Computed values

crystal	space group	method	result	lab value
La2O2Te	P63/mmc	r2SCAN shifted to the HSE06 gap	refractive index at long wavelengths 2.40; electronic permittivity 5.77; refractive index at 589 nm 2.58; birefringence at long wavelengths 0.119; birefringence at 589 nm 0.087; onset of direct absorption at 1 per μm 2.34 eV	-
AmCmV2O8	I-4m2	r2SCAN shifted to the HSE06 gap	refractive index at long wavelengths 2.03; electronic permittivity 4.13; refractive index at 589 nm 2.08; birefringence at long wavelengths 0.139; birefringence at 589 nm 0.149; Abbe number 29	-
NpU2Rb3Se6	C2/m	r2SCAN+rVV10 shifted to the HSE06 gap	refractive index at long wavelengths 2.54; electronic permittivity 6.43; refractive index at 589 nm 2.06; birefringence at long wavelengths 0.464; birefringence at 589 nm 0.275; onset of direct absorption at 1 per μm 1.23 eV	-
VK2As2	Ibam	r2SCAN+rVV10 shifted to the HSE06 gap	refractive index at long wavelengths 3.19; electronic permittivity 10.2; refractive index at 589 nm 2.89; birefringence at long wavelengths 2.086; birefringence at 589 nm 0.934; onset of direct absorption at 1 per μm 0.87 eV	-
SnNaCsO3	Cmcm	r2SCAN shifted to the HSE06 gap	refractive index at long wavelengths 1.78; electronic permittivity 3.18; refractive index at 589 nm 1.82; birefringence at long wavelengths 0.046; birefringence at 589 nm 0.051; Abbe number 32	-
NaSn2As3O12	R-3c	r2SCAN shifted to the HSE06 gap	refractive index at long wavelengths 1.67; electronic permittivity 2.80; refractive index at 589 nm 1.69; birefringence at long wavelengths 0.019; birefringence at 589 nm 0.019; Abbe number 44	-
AlAg4F7	C2/m	r2SCAN shifted to the HSE06 gap	refractive index at long wavelengths 1.68; electronic permittivity 2.83; refractive index at 589 nm 1.72; birefringence at long wavelengths 0.057; birefringence at 589 nm 0.063; onset of direct absorption at 1 per μm 3.05 eV	-
K2Cu5(OH)4Cl8·2H2O	Pc	r2SCAN shifted to the HSE06 gap	refractive index at long wavelengths 1.75; electronic permittivity 3.07; refractive index at 589 nm 1.80; birefringence at long wavelengths 0.105; birefringence at 589 nm 0.127; Abbe number 16	-
BeKRbBr4	P21/m	r2SCAN+rVV10 shifted to the HSE06 gap	refractive index at long wavelengths 1.71; electronic permittivity 2.94; refractive index at 589 nm 1.74; birefringence at long wavelengths 0.005; birefringence at 589 nm 0.005; Abbe number 41	-
rhombohedral ScF3	R-3c	r2SCAN shifted to the HSE06 gap	refractive index at long wavelengths 1.42; electronic permittivity 2.03; refractive index at 589 nm 1.43; birefringence at long wavelengths 0.000; birefringence at 589 nm 0.000; Abbe number 76	ScF3 (Pm-3m): refractive index = 1.401 (at 589 nm)
C6H6CdN4O4	P-1	r2SCAN+rVV10 shifted to the HSE06 gap	refractive index at long wavelengths 1.83; electronic permittivity 3.33; refractive index at 589 nm 1.89; birefringence at long wavelengths 0.406; birefringence at 589 nm 0.478; Abbe number 15	-
RhAgS2	R-3m	r2SCAN shifted to the HSE06 gap	refractive index at long wavelengths 3.17; electronic permittivity 10.0; refractive index at 589 nm 3.94; birefringence at long wavelengths 0.009; birefringence at 589 nm 0.431; onset of direct absorption at 1 per μm 2.15 eV	-